Calculated properties

DFT (PBEsol) gives Ta replacing Al at the coincidence interface of RuAl(110) with O-terminated α-quartz SiO$_{2}$(0001) (Γ = 1/1.26 atoms/nm², 10:6 interface supercell, twisted by 0°, SiO$_{2}$ lattice strained 1.1% and -1%) (remark: not checked against measurements; an idealized interface, with no sites tried inside the SiO2; the partner has distorted; the interface was relaxed in a higher electronic state) an impurity segregation energy at the most favourable site with respect to a substitutional lattice site in bulk RuAl (negative = exothermic) of 0.44 eV.